First-principles data

w-AlN, Zr_Al-V_N, charge 0, spin 1, about Cs symmetry, nucleus: Al with 3 N at 1.90 to 1.92 Å, 2.93 Å from the atom with the most spin, mean of 2 alike by DD-PBE0 on HSE06 geometries => quadrupole coupling eQVzz/h of ²⁷Al 3.81 MHz, net spin on the atom (in its Voronoi cell) 0.200 electrons